Computed values

compound & system & functional & formation energy with Fermi level in mid gap [eV] \\
\hline
hexagonal gallium monotelluride & antimony atom occupying a tellurium lattice site (SbTe), at the defect's most favorable μ limit & r2SCAN+rVV10 with HSE06 band edges & 0.34 \\